Computed values

We ran HSE06+SOC on luzonite-type InGa3As4 and found that its intrinsic Seebeck coefficient at 600 K with DOS scattering is -728 μV K⁻¹ and its intrinsic Seebeck coefficient at 900 K with DOS scattering is -475 μV K⁻¹.
We ran r2SCAN on orthorhombic SmNiGe3 (#65) and found that its resistivity at 300 K with current parallel to a is 21 μΩ-cm, its b-axis resistivity at 300 K is 86 μΩ-cm and its resistivity ρc at T = 300 K is 24 μΩ-cm.
When CaFe2O4 (Cmcm) (at 300 K) is calculated with r²SCAN+U, the κph ∥ a is 7.2 W/m-K, the κph ∥ b is 5.9 W/m-K and the lattice thermal conductivity along the c axis is 6.0 W/m-K.
We ran r2SCAN on orthorhombic La3GaOS5 (#62) (for T = 600 K) and found that its cutoff frequency for 50% of the phonon heat transport in 100 nm grains is 48 1/cm and its cutoff frequency for 90% of the phonon heat transport in 100 nm grains is 146 1/cm.